Calculated properties

Sc2Pt3Si2 in Pbam, r2SCAN structure, axes c < a < b | LAK | ⟨vF⟩ 3.83 ×10⁵ m/s
cubic BAs in F-43m, cubic, O dopant on an As site (OAs), charge state +1, off-center O, free-carrier scattering neglected, defect concentration 1×10²⁰ cm⁻³ | PBEsol (partly with r2SCAN force constants) + T-matrix and Boltzmann transport (remark: the same calculation in r2SCAN missed its lab check on dopants that give free carriers; from a small supercell, whose images affect the defect strongly) | phonon thermal conductivity at room temperature with mean free paths limited to 20 nm by boundary scattering 14.8 W/(m K) | phonon thermal conductivity at room temperature with mean free paths limited to 100 nm by boundary scattering 30.2 W/(m K) | phonon thermal conductivity at room temperature with mean free paths limited to 1000 nm by boundary scattering 48.7 W/(m K)
transition state of the gas-phase reaction Al(CH3CH(CH3)O)(CH3)2 + Si(NH2)4 → Al(CH3)2(NH2) + Si(NH2)3(OCH(CH3)2), singlet path, step 1 of 2; second reactant: a molecular model of an amino group; surface modeled: silicon nitride | ωB97X-D3(BJ) | distance between the Si and O atoms that become bonded in the reaction 1.93 Å | Si-O Mayer bond order (bond formed by the reaction) 0.56
As2Se3 in C2/m, monoclinic, W dopant on an As site (WAs), 4i Wyckoff site, 6 Se neighbours, mean distance 2.68 Å | r2SCAN+rVV10 with HSE06 band edges (remark: unreliable, as a larger cell changes the relaxation energy greatly; this method missed its lab check on levels) | relaxation energy for electron capture in charge state +3 0.09 eV | average phonon energy ⟨ħω⟩ for electron trapping at a defect of charge +3 19 meV
gas-phase dissociative electron attachment e⁻ + InMe2(CH2SiMe3) → InMe2 + CH2SiMe3⁻ | r2SCAN-D4//ωB97X-D3(BJ) (remark: not checked against measurements) | reaction threshold energy from thermochemistry at 0 K 1.81 eV
Ir(111) (clean surface), Cl atom (in Cl3Ge; bonded to Ge, and to Ir of the surface; one of 2 alike) of reacted GeCl4 (split into Cl3Ge (on Ir) and Cl (on Ir)), adsorbed at a surface density of 0.98 × 10¹⁴ per cm² | PBEsol ΔSCF on r2SCAN+rVV10 geometries (remark: not checked against measurements; other products may be lower) | Cl 2p3/2 XPS chemical shift referenced to Cl bonded to Ge in the free GeCl4 molecule after addition of the adsorbate-free surface's work function -2.26 eV
monoclinic HfO2 in P2_1/c, monoclinic, Rh interstitial defect (Rh_i), charge +1, atom: O with 1 Rh at 2.04 Å and 3 Hf at 2.10 to 2.21 Å, 2.0 Å from the defect | r2SCAN ΔSCF (remark: such values missed their lab check) | oxygen 1s core-electron binding energy minus its value at the same site in the defect-free lattice 0.77 eV | O 1s XPS chemical shift vs. the mean of all oxygen sites in the defect-free crystal 0.53 eV | initial-state contribution to the O 1s core-level shift relative to the same site in the perfect crystal 0.98 eV | ΔEB(O 1s) due to final-state effects (vs. the same site in the pristine host) -0.21 eV
reaction HMe-amd* → Me-amd* + H* on Ni-terminated δ-Ni2Si(100) (axes b < a < c), HMe-amd: N,N'-dimethylacetamidine, Me-amd: N,N'-dimethylacetamidinate | RPBE//rev-vdW-DF2 (remark: not checked against measurements) | energy change of the surface reaction, each species adsorbed on its own 0.09 eV
InGaZnO4:Zr (R3m) at a doping concentration of 4.9×10²⁰ cm⁻³ (4% of Ga replaced), periodically doped crystal, Ga and Zn segregated by layer, neutral dopants, cell held at the pristine r2SCAN size and shape, no spin-orbit interaction | TASK on r2SCAN geometries (remark: not checked against measurements) | EF relative to the CB edge (undoped host, equal number of excess electrons, jellium countercharge) 0.718 eV
4H-SiC(0001), with one OH on each top Si atom, recoil ejection of OH from the surface, kick along the outward normal to the group OH as a whole, which has 1 O-Si bond to the surface and whose O lies 0.41 Å below the highest atom, 0.98 nm² cell at 0 K | RPBE on r2SCAN geometries (remark: not checked against measurements) | rigid separation energy of neutral OH from the surface (no atoms relaxed) 5.25 eV
gas-phase dissociation MoO(acac) → Mo(acac) + O, acac: acetylacetonato | B2GP-PLYP-D3(BJ)//ωB97X-D3(BJ) (remark: not checked against measurements; a ground state's spin is unsure) | dissociation energy at 0 K 7.50 eV
gaseous RuF3, 10 Pa in 100 Pa N2 | unimolecular rate theory on PBE0-D3(BJ) (remark: the same calculation in ωB97M-V missed its lab check on main-group rates; spin-orbit coupling is treated only roughly) | log10 of the upper-bound overall first-order rate of one-step unimolecular decomposition in s⁻¹ at 100 °C -29.7 | log10 of the upper-bound overall first-order rate of one-step unimolecular decomposition in s⁻¹ at 200 °C -20.9 | log10 of the upper-bound overall first-order rate of one-step unimolecular decomposition in s⁻¹ at 300 °C -15.2 | log10 of the upper-bound overall first-order rate of one-step unimolecular decomposition in s⁻¹ at 400 °C -11.3
(2×1) Ge(100) with one chlorine atom chemisorbed on each atom of the surface dimers, etch step (*Ge)2(*GeCl)GeCl + H2O(g) → (*Ge)2GeCl(OH) + *GeHCl (H2O breaking the Ge-Ge dimer bond), periodic slab with a lateral area of 1.28 nm² | r2SCAN+rVV10 | Ge-O distance at the transition state (a bond that the reaction forms) 1.89 Å | Ge-H distance at the transition state (a bond that the reaction forms) 1.77 Å | oxygen–hydrogen separation in the transition state for the bond that breaks 1.23 Å | TS bond distance of the Ge–Ge bond cleaved in the reaction 3.60 Å | lower limit on the imaginary-mode frequency νi at the saddle point 725 cm⁻¹
gas-phase dissociative ionization e⁻ + BH2(NMe3) → BH(NMe3)⁺ + H + 2 e⁻ | r2SCAN-D4//ωB97X-D3(BJ) (remark: not checked against measurements) | reaction threshold energy from thermochemistry at 0 K 9.79 eV
CH3C(O)2CHC(CH3)O(a) → CH3C(CH)O(a) + CH3C(O)O(a) on the molybdenum (321) surface | rev-vdW-DF2 (remark: not checked against measurements) | energy change of the surface reaction, each species adsorbed on its own -0.50 eV
W/o-Hf0.5Zr0.5O2/W stack in short circuit ((001)-oriented Pca2_1 film, (110)-oriented metal), 8 cation planes thick, ordered alloy, bcc W strained to fit the film, abrupt single-domain model, polarization counted from cubic fluorite, with 1/2 O added and 1/2 H added for each outermost cation at its top interface, polarized away from the top interface | RPBE on r2SCAN+rVV10 geometries (remark: not checked against measurements) | change in electron barrier height at the top interface relative to the stoichiometric interface 0.02 eV
an extra Ru atom in amorphous Ga2O3, Fermi level at mid-gap | DD-PBE0 on r2SCAN geometries (remark: not checked against measurements; a learned potential made the glass) | preferred charge state 3 e
bare bixbyite Y2O3(111), Mo atom (in ClMoO2; bonded to 2 O and Cl, and to 2 O of the surface) of reacted MoO2Cl2 (split into ClMoO2 (on O and Y) and Cl (on Y)), coverage 0.52 per nm² | HSE06 ΔSCF on r2SCAN+rVV10 geometries (remark: its lab check passed, but had no case like this; its calibration, in a metal, may not carry over; other products may be lower; less sure, as electrons probably drifted into a level that the hole pulls down; functionals disagree widely; less sure for a transition metal in a compound) | Mo 3d5/2 XPS binding energy referred to the vacuum level of the surface before adsorption and calibrated to a single measured peak 237.61 eV
gaseous MnOBr, name: bromooxomanganese | binary-encounter-Bethe (BEB) theory on Hartree-Fock orbitals with an ωB97M-V threshold (remark: not checked against measurements; its ionization threshold is unsure; Hartree-Fock's electronic state may differ from DFT's; spin-contaminated) | 100 eV total electron ionisation (EI) cross-section 8.07 Å² | 200 eV total electron ionisation (EI) cross-section 6.59 Å² | 500 eV total electron ionisation (EI) cross-section 4.04 Å² | 1000 eV total electron ionisation (EI) cross-section 2.50 Å²
In-Zn-O in the amorphous phase (In:Zn at. ratio 1:3), Zn atom (bonded to 5 O; 3.84 Å from the defect) at an O vacancy (charge 0; the missing O was bonded to 1 In and 3 Zn; nearest metals Zn at 1.8 Å, Zn at 1.8 Å, Zn at 1.8 Å, In at 2.2 Å and Zn at 3.1 Å) | DFT (r2SCAN) (remark: not checked against measurements; a learned potential made the glass; includes a lasting rearrangement of the glass; with the core hole its sign may differ) | Zn 1s XPS binding energy shift (initial-state approximation) referenced to the mean of all Zn sites in the defect-free film -0.22 eV | initial-state zinc 1s core-electron binding energy minus that of the same atom without the defect -0.01 eV
w-ZnO with 8.33% Ga and 4.17% compensating vacancies on the cation sublattice, 0 GPa, Zn42Ga4O48 quasirandom supercell, single configuration, one polar domain | DFT-LDA (remark: not checked against measurements) | piezoelectric stress coefficient e33 1.30 C/m2 | piezoelectric stress coefficient e31 -0.66 C/m2 | piezoelectric stress coefficient e15 -0.50 C/m2 | piezoelectric stress constant e31,f of a clamped thin film -1.32 C/m2
bare Ru(0001) slab, (cyclopentadienyl)tris(dimethylamido)hafnium adsorbed on a full inhibitor layer of butylamine (bound by BuNH2 → C4H10N* + ½ H2; 2.5 per nm²), less one molecule per cell,, lateral cell area: 1.57 nm² | r2SCAN+rVV10 | d_min(C_molecule–Ru_surface) 2.15 Å | Hf height of the precursor above the pristine layer's top heavy atom -0.1 Å | sum of the Bader net atomic charges over the adsorbed molecule -0.41 e
(101)-oriented α-cristobalite SiO2 with a single-silanol surface concentration of 4.9 × 10¹⁴ cm⁻², O atom (in C6H20HfLaN3O2; bonded to 2 H and La; donating an H bond to O) of the adsorbed product of the step La-O-H* + Hf(NMe2)4 → La-O-Hf(NMe2)3* + HNMe2 (earlier: LaCp3 binds at O-H and loses Cp as CpH, then H2O replaces the grafted group's Cp with OH, releasing CpH (twice)), adsorbed at a surface density of 0.61 × 10¹⁴ per cm² | r2SCAN ΔSCF on r2SCAN+rVV10 geometries (remark: not checked against measurements; the product may have lower forms; less sure, as electrons probably drifted into a level that the hole pulls down) | O 1s chemical shift referenced to the oxygen atom bonded to 2 H in the free H2O molecule -0.37 eV | O 1s core-level shift minus its initial-state part, relative to O bonded to 2 H in gas-phase H2O -1.73 eV
amorphous InGaZnO4, O vacancy (charge +1; the missing O was bonded to 3 In and 1 Ga; nearest metals In at 2.1 Å, In at 2.3 Å, Ga at 2.3 Å, In at 2.5 Å and Ga at 3.4 Å) | HSE06 on r2SCAN geometries (remark: not checked against measurements; a learned potential made the glass; it may ionize in a larger cell; this form is never the stable one in HSE06) | overall ESR hyperfine broadening from In, Ga and H nuclei (standard deviation σ) 204.4 mT | root-mean-square width of the entire electron spin resonance spectrum arising from indium, gallium and hydrogen hyperfine interactions (neglecting the nucleus that broadens it most) 129.2 mT | unpaired-spin participation ratio relative to the cell size (about 170 atoms) 0.141